First-principles data

ScCrC2 [P4/nmm, No. 129] by r²SCAN -> lowest optical phonon at the zone centre (negative if imaginary) 114.5 cm⁻¹
Sr2CuFeO3S [P4/nmm, No. 129] by HSE06 -> magnetic moment 0.62 μB per atom
Bi2LaGaO6 [R3, No. 146], on the lattice of Bi2LaAlO6 by DD-RSH-CAM -> onset of strong absorption (10 per μm) 4.816 eV, reflectance at 589 nm 15.16 %, refractive index at 589 nm 2.276, extinction coefficient at 589 nm 0.000, refractive index at 193 nm 2.896, extinction coefficient at 193 nm 1.053
Si2H2Cl4 [P21/c, No. 14], at 6 GPa by rVV10 -> calculated smallest direct gap 4.168 eV